Calculated properties

- TiNb₂Ga₄(101) slab (space group No. 139), 12.6 Å thick film: DFT-PBEsol E_vac − EF 4.54 eV
- YPtGa4 (space group Cmcm), (110) surface, 4.1 Å film: r2SCAN+SOC E_vac − EF 4.02 eV
- TiVWMn(110) slab (space group No. 216), 10.6 Å thick film: hybrid DFT (HSE06) E_vac − EF 4.66 eV
- CaMg₅Sn₆, thin (010)-oriented layer, t_film ≈ 14 Å, surface ∥ parent {110}_tet, Li replacing the outermost Mg: DFT (r2SCAN) (remark: doubtful) E_vac − EF 3.63 eV
- Sc₅Co(110) slab (space group No. 12), 12.4 Å thick film: vdW-DF2 E_vac − EF 3.26 eV
- Ca3PtAl3Sn2, (10-10) film, about 12 Å thick (on the ordered crystal's own axes): DFT (LDA) E_vac − EF 3.50 eV
- RhCoCu₂Al₆(112̄0) slab (space group No. 156), 8.1 Å thick film: vdW-DF3-opt2 E_vac − EF 4.81 eV
- CaPtAl, thin (101̄0)-oriented layer, film thickness ~12 Å, plane indexed on the ordered lattice, Zr replacing the outermost Ca atoms: DFT-PBEsol E_vac − EF 3.66 eV
- BaCd, thin (110)-oriented layer, approximately 9 Å thick, with Y on the outermost Ba sites: DFT (r2SCAN) E_vac − EF 3.40 eV
- OsOCl₂ (space group No. 71), freestanding sheet, 1-layer-thick film: BEEF-vdW (remark: doubtful) E_vac − EF 5.31 eV
- Sc₆RuP₂(101̄0) slab (space group No. 189), 18.5 Å thick film: hybrid DFT (HSE06) E_vac − EF 2.74 eV
- MnFe5Ni6 (space group C2/m), (100) surface, 18.2 Å film: DFT-PBEsol E_vac − EF 5.06 eV
- YCuBC(100) slab (space group No. 129), 5.3 Å thick film: DFT-PBEsol E_vac − EF 3.76 eV
- Sr3As2 (space group Immm), (100) surface, 11.4 Å film: HISS E_vac − EF 3.25 eV
- HfZr2NbN4 (space group R3m), (11-20) surface, 6.4 Å film: r2SCAN+SOC E_vac − EF 3.01 eV
- Ba₂Zn(110) slab (space group No. 139), 11.5 Å thick film: DFT-PBEsol E_vac − EF 2.50 eV